Simulation summary

With DFT-r2SCAN, we obtain for Hf₂Se₃ in C2/c a reflectance at a wavelength of 450 nm of 22 %, a reflectance at a wavelength of 550 nm of 21 %, a reflectance at a wavelength of 633 nm of 33 % and a reflectance at a wavelength of 650 nm of 39 %.

With DFT-r2SCAN, we obtain for La2Cu4Ge3As in P4mm a reflectance at a wavelength of 450 nm of 52 %, a reflectance at a wavelength of 550 nm of 50 %, a reflectance at a wavelength of 633 nm of 48 % and a reflectance at a wavelength of 650 nm of 47 %.

Calculations on TiNbGe in I4/mmm with DFT-r2SCAN yield a reflectance at a wavelength of 450 nm of 44 %, a reflectance at a wavelength of 550 nm of 54 %, a reflectance at a wavelength of 633 nm of 59 % and a reflectance at a wavelength of 650 nm of 60 %.

With DFT-r2SCAN, we obtain for ScCoCuGa in F-43m a reflectance at a wavelength of 450 nm of 43 %, a reflectance at a wavelength of 550 nm of 44 %, a reflectance at a wavelength of 633 nm of 49 % and a reflectance at a wavelength of 650 nm of 49 %.